{"compound": "GaN (P63mc) with Sc on 1.39% of the Ga sites (6.1×10²⁰ cm⁻³)", "system": "periodic array of neutral dopants, at the undoped r2SCAN lattice, no spin-orbit coupling", "method": "LAK on r²SCAN geometries", "remark": "not checked against measurements", "average energy above the valence band maximum of the Sc d level in the conduction band [eV]": 5.06, "onset of the Sc d band within the conduction band, measured from the valence band top [eV]": 4.83, "high-energy edge of the scandium d level in the conduction band, measured from the top of the valence band [eV]": 5.60, "electron occupancy of the resonant Sc d level in the CB [%]": 0.0, "Sc-projected weight of the Sc d resonance in the conduction band [%]": 51}